A Ga atom (bonded to 4 O; 2.33 Å from the defect) at interstitial H (charge -1; as a hydroxyl; nearest metals Ga at 2.3 Å, Ga at 2.4 Å, Ga at 3.0 Å, Ga at 3.0 Å and Ga at 3.1 Å) in amorphous InGaZnO4 of low density (5.53 g/cm³) was studied in r2SCAN (remark: not checked against measurements; a learned potential made the glass; metals trap two of the electrons, and in HSE06 such forms are almost never as stable as charge +1; includes a lasting rearrangement of the glass; without the cell's charged background, about 0.2 eV higher per unit of positive charge; with the core hole its sign may differ), where its Ga 1s binding energy shift without final-state effects, relative to the Ga average in the defect-free film equals 0.67 eV and its ΔEB(Ga 1s, initial state) with respect to the same site in the defect-free cell equals 0.60 eV.